Simulation summary

## monoclinic zirconium dioxide in P2$_1$/c, Cl$_{O}$–Hf$_{Zr}$ pair, charge 0, spin 1/2, on the O site with 3 Zr at a mean 2.09 Å, about C1 symmetry, nucleus: Zr with 7 O at 2.06 to 2.29 Å, 5.58 Å from the atom with the most spin
PBEsol on HSE06 geometries results
remark: hardly checked against measurements for such a metal; the orbital term is left out, and may be large; the isotropic part lacks core polarization
anisotropic component (A∥ − A$_{iso}$)/2 of the ⁹¹Zr hyperfine tensor: 0.44 MHz